Computed values

## calcium thiosilicate (space group Fddd)
HISS results
calculated largest gap near E_F: 4.260 eV
calculated HOMO-LUMO gap: 4.260 eV

## cadmium indate (space group I4_1/amd), vanadium substitutional on cadmium, 1 out of 4
hybrid DFT (HSE06) results
remark: doubtful: the moment doesn't fit the electron count, so bands are partly filled on this k-mesh
calculated largest gap near E_F: 1.335 eV
calculated HOMO-LUMO gap: 0.000 eV
net spin magnetic moment per cell: 2.5 μB
maximum local spin moment: 1.964 μB